Calculated properties

silver at the coincidence-lattice interface between Ru(0001) and the Ta-terminated (0001) face of WC-type TaN, solute coverage 1 atom per 1.01 nm², 16:13 coincidence cell, 13.9° rotation, TaN strained 2.2% and 2.2% / RPBE (remark: the same calculation in r2SCAN missed its lab check; an idealized interface, with no sites tried inside the TaN; the conductor would break within itself first) / change in Griffith work of interfacial separation per solute atom (Rice-Wang, negative if embrittling), solute on the ruthenium fracture surface: -1.10 eV